Relaxed structures from a DFT study of an adlayer of IrCp on Ir(100)

They can include metastable forms and reference structures, such as a clean host or a free molecule. Learned potentials proposed many of the starting structures, and made any amorphous part.

A slab (C35H35Ir132), relaxed in rev-vdW-DF2 with the first 75 atoms held:
202
Lattice="13.643 0 0 0 13.643 0 0 0 27.5" pbc="T T F"
Ir 0 0 6
Ir 2.729 0 6
Ir 5.457 0 6
Ir 8.186 0 6
Ir 10.914 0 6
Ir 0 2.729 6
Ir 2.729 2.729 6
Ir 5.457 2.729 6
Ir 8.186 2.729 6
Ir 10.914 2.729 6
Ir 0 5.457 6
Ir 2.729 5.457 6
Ir 5.457 5.457 6
Ir 8.186 5.457 6
Ir 10.914 5.457 6
Ir 0 8.186 6
Ir 2.729 8.186 6
Ir 5.457 8.186 6
Ir 8.186 8.186 6
Ir 10.914 8.186 6
Ir 0 10.914 6
Ir 2.729 10.914 6
Ir 5.457 10.914 6
Ir 8.186 10.914 6
Ir 10.914 10.914 6
Ir 1.364 1.364 7.929
Ir 4.093 1.364 7.929
Ir 6.822 1.364 7.929
Ir 9.55 1.364 7.929
Ir 12.279 1.364 7.929
Ir 1.364 4.093 7.929
Ir 4.093 4.093 7.929
Ir 6.822 4.093 7.929
Ir 9.55 4.093 7.929
Ir 12.279 4.093 7.929
Ir 1.364 6.822 7.929
Ir 4.093 6.822 7.929
Ir 6.822 6.822 7.929
Ir 9.55 6.822 7.929
Ir 12.279 6.822 7.929
Ir 1.364 9.55 7.929
Ir 4.093 9.55 7.929
Ir 6.822 9.55 7.929
Ir 9.55 9.55 7.929
Ir 12.279 9.55 7.929
Ir 1.364 12.279 7.929
Ir 4.093 12.279 7.929
Ir 6.822 12.279 7.929
Ir 9.55 12.279 7.929
Ir 12.279 12.279 7.929
Ir 0 0 9.859
Ir 2.729 0 9.859
Ir 5.457 0 9.859
Ir 8.186 0 9.859
Ir 10.914 0 9.859
Ir 0 2.729 9.859
Ir 2.729 2.729 9.859
Ir 5.457 2.729 9.859
Ir 8.186 2.729 9.859
Ir 10.914 2.729 9.859
Ir 0 5.457 9.859
Ir 2.729 5.457 9.859
Ir 5.457 5.457 9.859
Ir 8.186 5.457 9.859
Ir 10.914 5.457 9.859
Ir 0 8.186 9.859
Ir 2.729 8.186 9.859
Ir 5.457 8.186 9.859
Ir 8.186 8.186 9.859
Ir 10.914 8.186 9.859
Ir 0 10.914 9.859
Ir 2.729 10.914 9.859
Ir 5.457 10.914 9.859
Ir 8.186 10.914 9.859
Ir 10.914 10.914 9.859
Ir 1.355 1.376 11.815
Ir 4.097 1.367 11.789
Ir 6.832 1.359 11.803
Ir 9.552 1.37 11.824
Ir 12.273 1.359 11.796
Ir 1.376 4.094 11.801
Ir 4.096 4.1 11.796
Ir 6.808 4.093 11.798
Ir 9.539 4.089 11.783
Ir 12.28 4.084 11.832
Ir 1.358 6.835 11.844
Ir 4.11 6.817 11.81
Ir 6.831 6.831 11.806
Ir 9.559 6.826 11.814
Ir 12.281 6.821 11.797
Ir 1.359 9.547 11.79
Ir 4.082 9.536 11.795
Ir 6.822 9.57 11.804
Ir 9.549 9.553 11.787
Ir 1.355 12.27 11.799
Ir 4.094 12.283 11.772
Ir 6.822 12.27 11.794
Ir 9.545 12.269 11.794
Ir 12.277 12.286 11.816
Ir 12.296 9.532 11.852
Ir 5.433 0.015 13.62
Ir 8.201 0.001 13.639
Ir 2.719 2.716 13.635
Ir 10.89 5.44 13.647
Ir 8.2 5.476 13.649
Ir 8.223 8.199 13.643
Ir 2.756 10.937 13.607
Ir 10.902 10.914 13.619
Ir 2.724 13.64 13.602
Ir 5.436 2.68 13.73
Ir 8.187 2.723 13.667
Ir 10.91 2.721 13.692
Ir 13.638 2.723 13.684
Ir 0.01 5.455 13.666
Ir 2.726 5.468 13.651
Ir 2.714 8.193 13.684
Ir 5.445 8.182 13.655
Ir 10.922 8.17 13.689
Ir 0.012 10.905 13.684
Ir 5.405 10.926 13.734
Ir 0.014 13.635 13.657
Ir 10.903 13.639 13.667
Ir 5.446 5.496 13.765
Ir 0.017 8.195 13.817
Ir 8.228 10.941 13.769
Ir 6.88 4.103 15.403
Ir 6.828 9.535 15.411
Ir 12.276 1.294 15.472
Ir 4.132 4.052 15.532
Ir 12.219 6.736 15.463
Ir 1.521 9.691 15.502
Ir 6.739 12.267 15.521
H 7.476 7.013 16.042
H 5.869 1.391 16.235
H 1.376 3.521 16.197
H 2.445 12.255 16.417
H 8.442 0.786 16.522
H 9.156 2.791 16.507
H 8.828 5.439 16.493
H 4.171 10.167 16.53
C 7.182 7.872 16.645
C 6.244 0.481 16.698
C 2.302 3.732 16.728
H 12.121 12.346 16.672
H 2.324 5.979 16.82
C 7.631 0.159 16.871
H 10.784 4.552 16.869
H 4.986 7.528 16.872
C 3.146 10.167 16.894
C 2.232 11.28 16.853
H 0.836 0.068 16.98
H 3.172 1.674 17.004
H 13.466 4.554 17.037
C 8.184 4.752 17.042
C 12.242 13.377 16.998
C 3.268 2.749 17.14
C 2.811 5.038 17.058
C 11.404 5.41 17.101
C 13.48 0.457 17.151
C 8.468 3.334 17.156
C 12.826 5.413 17.188
C 5.876 8.032 17.241
H 9.125 8.879 17.211
H 4.382 12.978 17.226
C 5.466 13.046 17.221
H 10.119 0.39 17.309
C 11.171 0.642 17.3
C 10.942 6.75 17.292
H 9.905 7.063 17.3
C 13.258 6.754 17.422
C 8.065 8.733 17.404
C 0.991 10.852 17.423
C 13.16 1.794 17.54
H 0.646 7.067 17.511
C 12.087 7.596 17.485
C 2.451 9.058 17.486
C 7.721 12.522 17.5
C 11.741 1.913 17.626
C 4.106 4.864 17.632
H 0.099 11.451 17.553
C 4.39 3.449 17.68
H 2.876 8.078 17.686
H 12.055 8.669 17.65
C 6.371 12.054 17.711
H 0.239 2.573 17.76
C 1.134 9.497 17.822
H 8.632 11.988 17.758
H 11.185 2.796 17.925
H 4.779 5.645 17.971
H 5.301 3.01 18.076
C 7.478 5.128 18.246
H 6.086 11.122 18.179
H 0.379 8.922 18.34
C 7.933 2.893 18.383
C 6.016 8.78 18.434
H 7.134 6.132 18.484
C 7.355 9.197 18.54
H 7.974 1.877 18.773
C 7.342 4 19.048
H 5.21 9.04 19.12
H 7.765 9.832 19.325
H 6.84 3.961 20.014

A slab (C35H35Ir132), relaxed in rev-vdW-DF2 with the first 75 atoms held:
202
Lattice="13.643 0 0 0 13.643 0 0 0 27.5" pbc="T T F"
Ir 0 0 6
Ir 2.729 0 6
Ir 5.457 0 6
Ir 8.186 0 6
Ir 10.914 0 6
Ir 0 2.729 6
Ir 2.729 2.729 6
Ir 5.457 2.729 6
Ir 8.186 2.729 6
Ir 10.914 2.729 6
Ir 0 5.457 6
Ir 2.729 5.457 6
Ir 5.457 5.457 6
Ir 8.186 5.457 6
Ir 10.914 5.457 6
Ir 0 8.186 6
Ir 2.729 8.186 6
Ir 5.457 8.186 6
Ir 8.186 8.186 6
Ir 10.914 8.186 6
Ir 0 10.914 6
Ir 2.729 10.914 6
Ir 5.457 10.914 6
Ir 8.186 10.914 6
Ir 10.914 10.914 6
Ir 1.364 1.364 7.929
Ir 4.093 1.364 7.929
Ir 6.822 1.364 7.929
Ir 9.55 1.364 7.929
Ir 12.279 1.364 7.929
Ir 1.364 4.093 7.929
Ir 4.093 4.093 7.929
Ir 6.822 4.093 7.929
Ir 9.55 4.093 7.929
Ir 12.279 4.093 7.929
Ir 1.364 6.822 7.929
Ir 4.093 6.822 7.929
Ir 6.822 6.822 7.929
Ir 9.55 6.822 7.929
Ir 12.279 6.822 7.929
Ir 1.364 9.55 7.929
Ir 4.093 9.55 7.929
Ir 6.822 9.55 7.929
Ir 9.55 9.55 7.929
Ir 12.279 9.55 7.929
Ir 1.364 12.279 7.929
Ir 4.093 12.279 7.929
Ir 6.822 12.279 7.929
Ir 9.55 12.279 7.929
Ir 12.279 12.279 7.929
Ir 0 0 9.859
Ir 2.729 0 9.859
Ir 5.457 0 9.859
Ir 8.186 0 9.859
Ir 10.914 0 9.859
Ir 0 2.729 9.859
Ir 2.729 2.729 9.859
Ir 5.457 2.729 9.859
Ir 8.186 2.729 9.859
Ir 10.914 2.729 9.859
Ir 0 5.457 9.859
Ir 2.729 5.457 9.859
Ir 5.457 5.457 9.859
Ir 8.186 5.457 9.859
Ir 10.914 5.457 9.859
Ir 0 8.186 9.859
Ir 2.729 8.186 9.859
Ir 5.457 8.186 9.859
Ir 8.186 8.186 9.859
Ir 10.914 8.186 9.859
Ir 0 10.914 9.859
Ir 2.729 10.914 9.859
Ir 5.457 10.914 9.859
Ir 8.186 10.914 9.859
Ir 10.914 10.914 9.859
Ir 1.357 1.377 11.814
Ir 4.1 1.364 11.795
Ir 6.833 1.354 11.806
Ir 9.549 1.369 11.828
Ir 12.274 1.36 11.796
Ir 1.375 4.097 11.804
Ir 4.09 4.099 11.793
Ir 6.807 4.09 11.791
Ir 9.544 4.088 11.775
Ir 12.279 4.083 11.832
Ir 1.359 6.837 11.847
Ir 4.111 6.821 11.819
Ir 6.827 6.831 11.807
Ir 9.558 6.832 11.814
Ir 12.279 6.821 11.797
Ir 1.359 9.545 11.791
Ir 4.086 9.544 11.806
Ir 6.82 9.567 11.798
Ir 9.545 9.564 11.795
Ir 1.358 12.269 11.797
Ir 4.1 12.276 11.786
Ir 6.825 12.266 11.794
Ir 9.55 12.274 11.793
Ir 12.279 12.287 11.813
Ir 12.294 9.533 11.85
Ir 5.434 0.007 13.617
Ir 2.717 2.717 13.638
Ir 10.886 5.441 13.648
Ir 8.204 5.463 13.634
Ir 5.447 8.183 13.644
Ir 8.214 8.194 13.612
Ir 2.749 10.937 13.61
Ir 10.911 10.917 13.62
Ir 2.723 13.639 13.603
Ir 8.203 13.638 13.641
Ir 5.438 2.689 13.717
Ir 8.19 2.722 13.67
Ir 10.91 2.721 13.692
Ir 13.637 2.723 13.685
Ir 0.009 5.454 13.662
Ir 2.726 5.465 13.658
Ir 2.712 8.196 13.687
Ir 10.925 8.175 13.691
Ir 0.011 10.906 13.685
Ir 5.442 10.905 13.741
Ir 0.017 13.635 13.654
Ir 10.906 13.638 13.664
Ir 5.445 5.489 13.757
Ir 0.014 8.192 13.817
Ir 8.207 10.939 13.758
Ir 6.887 4.118 15.394
Ir 12.287 1.29 15.47
Ir 4.137 4.046 15.536
Ir 12.208 6.733 15.468
Ir 1.509 9.701 15.506
Ir 6.893 9.587 15.572
Ir 6.728 12.275 15.559
H 8.171 6.916 15.817
H 5.876 1.479 16.039
H 1.435 3.306 16.274
H 5.564 7.076 16.435
C 7.721 7.699 16.42
H 4.143 10.368 16.405
H 8.429 0.838 16.492
H 8.905 5.284 16.524
H 2.253 12.302 16.456
C 6.212 0.592 16.572
H 9.121 2.672 16.576
H 12.375 12.315 16.577
C 7.581 0.259 16.835
C 2.356 3.599 16.775
H 2.224 5.845 16.849
C 6.325 7.776 16.771
C 3.147 10.27 16.835
H 10.887 4.484 16.905
H 13.568 4.534 16.872
H 9.458 9.041 16.914
C 2.142 11.303 16.873
C 12.369 13.336 16.95
H 0.911 0.273 17.036
H 3.379 1.619 17.043
C 8.407 8.793 17.04
C 8.198 4.651 17.062
C 2.778 4.941 17.08
C 11.505 5.349 17.119
C 12.929 5.375 17.11
H 4.302 13.164 17.095
C 5.385 13.222 17.147
H 10.174 0.098 17.165
C 11.191 0.464 17.238
C 13.511 0.545 17.17
C 3.402 2.697 17.168
C 8.486 3.242 17.252
C 11.038 6.676 17.38
C 13.355 6.716 17.355
H 0.739 7.053 17.365
C 2.58 9.091 17.431
H 9.999 6.964 17.487
C 12.18 7.537 17.521
C 0.975 10.757 17.502
C 11.601 1.779 17.624
C 13.027 1.826 17.586
C 4.092 4.869 17.631
H 3.083 8.133 17.552
C 6.154 8.902 17.629
C 7.612 12.689 17.579
C 4.482 3.48 17.681
H 12.153 8.603 17.726
H 0.05 11.281 17.711
C 7.442 9.521 17.788
C 6.241 12.269 17.765
H 10.939 2.586 17.922
H 13.64 2.677 17.864
C 1.257 9.412 17.858
H 8.509 12.195 17.942
H 4.706 5.699 17.967
H 5.428 3.107 18.067
H 5.229 9.213 18.104
C 7.528 5.088 18.275
H 5.885 11.408 18.318
H 0.585 8.762 18.404
H 7.669 10.366 18.423
C 7.98 2.856 18.496
H 7.196 6.102 18.484
H 8.021 1.856 18.928
C 7.404 4 19.125
H 6.922 4.005 20.103

A slab (C35H35Ir132), relaxed in rev-vdW-DF2 with the first 75 atoms held:
202
Lattice="13.643 0 0 0 13.643 0 0 0 27.5" pbc="T T F"
Ir 0 0 6
Ir 2.729 0 6
Ir 5.457 0 6
Ir 8.186 0 6
Ir 10.914 0 6
Ir 0 2.729 6
Ir 2.729 2.729 6
Ir 5.457 2.729 6
Ir 8.186 2.729 6
Ir 10.914 2.729 6
Ir 0 5.457 6
Ir 2.729 5.457 6
Ir 5.457 5.457 6
Ir 8.186 5.457 6
Ir 10.914 5.457 6
Ir 0 8.186 6
Ir 2.729 8.186 6
Ir 5.457 8.186 6
Ir 8.186 8.186 6
Ir 10.914 8.186 6
Ir 0 10.914 6
Ir 2.729 10.914 6
Ir 5.457 10.914 6
Ir 8.186 10.914 6
Ir 10.914 10.914 6
Ir 1.364 1.364 7.929
Ir 4.093 1.364 7.929
Ir 6.822 1.364 7.929
Ir 9.55 1.364 7.929
Ir 12.279 1.364 7.929
Ir 1.364 4.093 7.929
Ir 4.093 4.093 7.929
Ir 6.822 4.093 7.929
Ir 9.55 4.093 7.929
Ir 12.279 4.093 7.929
Ir 1.364 6.822 7.929
Ir 4.093 6.822 7.929
Ir 6.822 6.822 7.929
Ir 9.55 6.822 7.929
Ir 12.279 6.822 7.929
Ir 1.364 9.55 7.929
Ir 4.093 9.55 7.929
Ir 6.822 9.55 7.929
Ir 9.55 9.55 7.929
Ir 12.279 9.55 7.929
Ir 1.364 12.279 7.929
Ir 4.093 12.279 7.929
Ir 6.822 12.279 7.929
Ir 9.55 12.279 7.929
Ir 12.279 12.279 7.929
Ir 0 0 9.859
Ir 2.729 0 9.859
Ir 5.457 0 9.859
Ir 8.186 0 9.859
Ir 10.914 0 9.859
Ir 0 2.729 9.859
Ir 2.729 2.729 9.859
Ir 5.457 2.729 9.859
Ir 8.186 2.729 9.859
Ir 10.914 2.729 9.859
Ir 0 5.457 9.859
Ir 2.729 5.457 9.859
Ir 5.457 5.457 9.859
Ir 8.186 5.457 9.859
Ir 10.914 5.457 9.859
Ir 0 8.186 9.859
Ir 2.729 8.186 9.859
Ir 5.457 8.186 9.859
Ir 8.186 8.186 9.859
Ir 10.914 8.186 9.859
Ir 0 10.914 9.859
Ir 2.729 10.914 9.859
Ir 5.457 10.914 9.859
Ir 8.186 10.914 9.859
Ir 10.914 10.914 9.859
Ir 1.355 1.376 11.814
Ir 4.097 1.367 11.789
Ir 6.832 1.359 11.803
Ir 9.552 1.37 11.824
Ir 12.273 1.359 11.796
Ir 1.376 4.094 11.801
Ir 4.095 4.1 11.796
Ir 6.808 4.093 11.798
Ir 9.539 4.089 11.783
Ir 12.28 4.084 11.832
Ir 1.358 6.835 11.844
Ir 4.11 6.817 11.811
Ir 6.831 6.83 11.806
Ir 9.559 6.826 11.814
Ir 12.281 6.82 11.797
Ir 1.359 9.547 11.79
Ir 4.082 9.536 11.795
Ir 6.822 9.57 11.803
Ir 9.549 9.553 11.786
Ir 1.355 12.27 11.798
Ir 4.094 12.283 11.772
Ir 6.823 12.27 11.795
Ir 9.545 12.269 11.795
Ir 12.278 12.286 11.816
Ir 12.296 9.532 11.852
Ir 5.434 0.015 13.62
Ir 8.201 0.001 13.64
Ir 2.719 2.716 13.635
Ir 10.89 5.439 13.647
Ir 8.2 5.476 13.649
Ir 8.223 8.199 13.643
Ir 2.756 10.937 13.608
Ir 10.903 10.914 13.619
Ir 2.724 13.64 13.602
Ir 5.436 2.679 13.73
Ir 8.187 2.723 13.668
Ir 10.91 2.721 13.692
Ir 13.638 2.723 13.684
Ir 0.01 5.455 13.666
Ir 2.726 5.467 13.652
Ir 2.714 8.193 13.684
Ir 5.445 8.182 13.654
Ir 10.922 8.17 13.689
Ir 0.012 10.905 13.684
Ir 5.406 10.926 13.734
Ir 0.014 13.635 13.656
Ir 10.903 13.639 13.667
Ir 5.446 5.496 13.766
Ir 0.017 8.195 13.816
Ir 8.228 10.941 13.769
Ir 6.88 4.104 15.402
Ir 6.828 9.533 15.411
Ir 12.279 1.293 15.471
Ir 4.132 4.05 15.532
Ir 12.219 6.736 15.463
Ir 1.52 9.691 15.503
Ir 6.739 12.266 15.521
H 7.48 7.012 16.043
H 5.886 1.392 16.238
H 1.382 3.493 16.204
H 2.445 12.255 16.421
H 8.453 0.769 16.542
H 9.152 2.779 16.512
H 8.831 5.428 16.494
H 4.173 10.166 16.523
C 7.181 7.869 16.646
C 6.251 0.478 16.702
C 2.308 3.712 16.733
H 12.167 12.339 16.655
H 2.311 5.96 16.829
C 7.635 0.147 16.883
H 10.791 4.545 16.867
H 4.983 7.52 16.859
C 3.149 10.164 16.89
C 2.235 11.278 16.856
H 0.857 0.102 16.978
H 3.197 1.662 17.002
H 13.474 4.554 17.026
C 8.183 4.743 17.042
C 12.27 13.369 16.989
C 13.493 0.471 17.149
C 3.283 2.738 17.14
C 2.807 5.022 17.063
C 11.41 5.405 17.1
C 8.469 3.325 17.163
C 12.832 5.411 17.183
C 5.871 8.025 17.235
H 9.12 8.874 17.227
H 4.378 12.986 17.214
C 5.462 13.047 17.216
H 10.135 0.338 17.297
C 11.181 0.612 17.295
C 10.946 6.744 17.294
H 9.908 7.055 17.304
C 13.262 6.752 17.42
C 8.059 8.728 17.413
C 0.996 10.848 17.43
C 13.147 1.8 17.546
H 0.65 7.067 17.506
C 12.089 7.592 17.487
C 2.455 9.054 17.481
C 7.712 12.507 17.509
C 11.725 1.892 17.629
C 4.104 4.859 17.635
H 0.106 11.449 17.568
C 4.4 3.447 17.68
H 2.88 8.073 17.676
H 12.057 8.665 17.654
C 6.357 12.048 17.709
H 0.209 2.592 17.774
C 1.14 9.492 17.824
H 8.617 11.965 17.77
H 11.152 2.763 17.929
H 4.771 5.645 17.974
H 5.316 3.014 18.073
C 7.48 5.124 18.247
H 6.063 11.115 18.173
H 0.386 8.916 18.343
C 7.938 2.89 18.392
C 6.003 8.771 18.43
H 7.134 6.128 18.481
C 7.341 9.189 18.545
H 7.98 1.875 18.787
C 7.347 3.999 19.053
H 5.192 9.028 19.112
H 7.745 9.822 19.334
H 6.848 3.964 20.021

A slab (C35H35Ir132), relaxed in rev-vdW-DF2 with the first 75 atoms held:
202
Lattice="13.643 0 0 0 13.643 0 0 0 27.5" pbc="T T F"
Ir 0 0 6
Ir 2.729 0 6
Ir 5.457 0 6
Ir 8.186 0 6
Ir 10.914 0 6
Ir 0 2.729 6
Ir 2.729 2.729 6
Ir 5.457 2.729 6
Ir 8.186 2.729 6
Ir 10.914 2.729 6
Ir 0 5.457 6
Ir 2.729 5.457 6
Ir 5.457 5.457 6
Ir 8.186 5.457 6
Ir 10.914 5.457 6
Ir 0 8.186 6
Ir 2.729 8.186 6
Ir 5.457 8.186 6
Ir 8.186 8.186 6
Ir 10.914 8.186 6
Ir 0 10.914 6
Ir 2.729 10.914 6
Ir 5.457 10.914 6
Ir 8.186 10.914 6
Ir 10.914 10.914 6
Ir 1.364 1.364 7.929
Ir 4.093 1.364 7.929
Ir 6.822 1.364 7.929
Ir 9.55 1.364 7.929
Ir 12.279 1.364 7.929
Ir 1.364 4.093 7.929
Ir 4.093 4.093 7.929
Ir 6.822 4.093 7.929
Ir 9.55 4.093 7.929
Ir 12.279 4.093 7.929
Ir 1.364 6.822 7.929
Ir 4.093 6.822 7.929
Ir 6.822 6.822 7.929
Ir 9.55 6.822 7.929
Ir 12.279 6.822 7.929
Ir 1.364 9.55 7.929
Ir 4.093 9.55 7.929
Ir 6.822 9.55 7.929
Ir 9.55 9.55 7.929
Ir 12.279 9.55 7.929
Ir 1.364 12.279 7.929
Ir 4.093 12.279 7.929
Ir 6.822 12.279 7.929
Ir 9.55 12.279 7.929
Ir 12.279 12.279 7.929
Ir 0 0 9.859
Ir 2.729 0 9.859
Ir 5.457 0 9.859
Ir 8.186 0 9.859
Ir 10.914 0 9.859
Ir 0 2.729 9.859
Ir 2.729 2.729 9.859
Ir 5.457 2.729 9.859
Ir 8.186 2.729 9.859
Ir 10.914 2.729 9.859
Ir 0 5.457 9.859
Ir 2.729 5.457 9.859
Ir 5.457 5.457 9.859
Ir 8.186 5.457 9.859
Ir 10.914 5.457 9.859
Ir 0 8.186 9.859
Ir 2.729 8.186 9.859
Ir 5.457 8.186 9.859
Ir 8.186 8.186 9.859
Ir 10.914 8.186 9.859
Ir 0 10.914 9.859
Ir 2.729 10.914 9.859
Ir 5.457 10.914 9.859
Ir 8.186 10.914 9.859
Ir 10.914 10.914 9.859
Ir 1.357 1.377 11.813
Ir 4.099 1.364 11.796
Ir 6.833 1.353 11.807
Ir 9.549 1.37 11.828
Ir 12.273 1.36 11.796
Ir 1.374 4.097 11.804
Ir 4.089 4.098 11.792
Ir 6.806 4.089 11.792
Ir 9.543 4.088 11.776
Ir 12.278 4.083 11.832
Ir 1.357 6.838 11.847
Ir 4.109 6.822 11.819
Ir 6.826 6.831 11.807
Ir 9.558 6.832 11.814
Ir 12.278 6.82 11.797
Ir 1.359 9.545 11.791
Ir 4.087 9.545 11.808
Ir 12.295 9.534 11.85
Ir 6.82 9.567 11.797
Ir 9.545 9.565 11.794
Ir 1.359 12.268 11.797
Ir 4.1 12.276 11.787
Ir 6.825 12.266 11.796
Ir 9.55 12.275 11.793
Ir 12.279 12.287 11.812
Ir 5.435 0.007 13.617
Ir 2.716 2.717 13.64
Ir 10.885 5.441 13.648
Ir 8.203 5.462 13.635
Ir 5.448 8.183 13.645
Ir 8.215 8.194 13.611
Ir 2.748 10.937 13.613
Ir 10.911 10.917 13.62
Ir 2.723 13.639 13.604
Ir 8.203 13.639 13.643
Ir 5.436 2.688 13.72
Ir 8.188 2.722 13.671
Ir 10.909 2.721 13.693
Ir 13.636 2.723 13.685
Ir 0.007 5.455 13.662
Ir 2.724 5.466 13.656
Ir 2.712 8.196 13.687
Ir 10.926 8.176 13.688
Ir 0.012 10.906 13.686
Ir 5.444 10.903 13.742
Ir 0.017 13.634 13.651
Ir 10.906 13.638 13.663
Ir 5.443 5.487 13.751
Ir 0.013 8.192 13.817
Ir 8.208 10.94 13.757
Ir 6.883 4.12 15.393
Ir 12.294 1.291 15.467
Ir 4.132 4.051 15.533
Ir 12.203 6.733 15.468
Ir 1.509 9.699 15.509
Ir 6.902 9.584 15.574
Ir 6.729 12.275 15.557
H 8.404 7.017 15.82
H 5.966 1.503 16.05
H 1.439 3.278 16.297
H 5.761 6.949 16.328
C 7.858 7.748 16.411
H 4.145 10.36 16.399
H 8.892 5.283 16.52
H 2.248 12.293 16.491
H 12.533 12.314 16.539
C 6.25 0.598 16.582
H 8.477 0.768 16.6
H 9.072 2.661 16.573
C 6.447 7.705 16.705
C 2.358 3.6 16.785
H 2.188 5.844 16.793
C 3.152 10.257 16.834
C 7.595 0.215 16.895
H 10.873 4.492 16.926
H 13.554 4.53 16.861
C 2.145 11.287 16.893
C 12.459 13.326 16.928
H 0.96 0.398 17.035
H 9.458 9.207 17.017
H 4.286 13.226 17
H 3.419 1.648 17.109
C 8.186 4.657 17.069
C 2.756 4.957 17.052
C 11.498 5.356 17.129
C 12.922 5.373 17.107
C 8.424 8.878 17.084
C 5.367 13.247 17.105
H 10.244 13.58 17.123
C 11.233 0.371 17.218
C 13.544 0.604 17.165
C 3.421 2.729 17.199
C 8.457 3.243 17.256
C 13.358 6.712 17.347
C 11.041 6.687 17.391
H 0.743 7.042 17.351
C 2.592 9.069 17.419
H 10.006 6.984 17.507
C 12.19 7.54 17.521
H 3.093 8.109 17.519
C 0.986 10.731 17.528
C 11.553 1.706 17.619
C 12.974 1.847 17.59
C 4.072 4.925 17.603
C 6.15 8.783 17.59
C 7.554 12.632 17.614
C 4.488 3.545 17.69
H 12.172 8.607 17.724
C 6.161 12.253 17.738
C 7.372 9.499 17.814
H 0.064 11.251 17.758
H 10.839 2.47 17.914
H 13.527 2.733 17.885
H 4.669 5.777 17.916
C 1.273 9.383 17.865
H 5.187 9.005 18.04
H 8.42 12.104 18.004
H 5.439 3.198 18.086
C 7.538 5.104 18.29
H 5.753 11.391 18.252
H 0.609 8.727 18.412
C 7.961 2.866 18.508
H 7.223 6.124 18.502
H 7.499 10.334 18.489
H 7.992 1.867 18.941
C 7.412 4.02 19.143
H 6.944 4.034 20.128
